InAl3BAs5 in Cm by SCAN => effective mass of electrons 0.40 m_0
LaHfBiO6 in P312 by DFT-r2SCAN => effective mass of electrons 0.61 m_0
WSe2 in P-6m2 by r²SCAN+rVV10 => effective mass of electrons 0.53 m_0
Na5H4F in R-3m, +1% (0001) biaxial strain, out-of-plane dimension fixed by DFT-r2SCAN => effective mass of electrons 0.52 m_0
YbFCl in P4/nmm, at 3 GPa by DFT-PBEsol (remark: doubtful: two programs disagree under PBEsol) => effective mass of electrons 0.46 m_0
Cs3KAg2P2 in Pm by TPSS => effective mass of electrons 0.44 m_0
C16H16N2Se4 in P-1 by r²SCAN+D3(BJ)+SOC (remark: doubtful) => effective mass of electrons 2.43 m_0
YAuSnS3 in Cmcm, ε_biax = -0.75% in the (001) plane by DFT-PBEsol => effective mass of electrons 0.33 m_0
Rb3NbSe2Te2 in Fmm2 by TM => effective mass of electrons 0.96 m_0
rocksaline MgWN2, ε_biax = -1% in the (0001) plane by DFT-r2SCAN (remark: doubtful: two programs disagree under PBEsol) => effective mass of electrons 0.62 m_0
Bi2YS4Cl in C2/m by LAK => effective mass of electrons 0.31 m_0
Li2CN2 in I4/mmm, +1% (001) biaxial strain, out-of-plane dimension fixed by DFT-PBEsol => effective mass of electrons 0.75 m_0
TeAsI in C2 by DFT (LDA) => effective mass of electrons 0.31 m_0
PbTiGe2O7 in C2 by DFT-PBEsol (remark: doubtful) => effective mass of electrons 2.54 m_0
Sb4S3Se2Te in P3m1 by r²SCAN+D3(BJ) => effective mass of electrons 0.22 m_0
Cu4ZnCdSi2S4Se4 in P1, +1% strain along the [010] axis, no transverse cell relaxation by DFT-r2SCAN => effective mass of electrons 0.17 m_0
Ca2MgSe3 in Immm by WC (remark: doubtful) => effective mass of electrons 0.40 m_0
scotlandite (PbSO3), +3.6% [010]/[100] shear strain by LAK => effective mass of electrons 0.71 m_0
SrSnS3 in Cmcm by DFT-HSE06 => effective mass of electrons 0.19 m_0
GaAl2P3 in P3m1 by WC => effective mass of electrons 0.33 m_0
ScBiS3 in R3c, ε_biax = -2% in the (0001) plane by vdW-DF2 => effective mass of electrons 0.71 m_0
Hg2Mg3Se4Te in Imm2 by DFT-PBEsol => effective mass of electrons 0.08 m_0
CBr3F3Ge in C2/m by r²SCAN+rVV10 => effective mass of electrons 1.67 m_0
BSe in R-3m, at p = 3 GPa by HSE03 => effective mass of electrons 0.32 m_0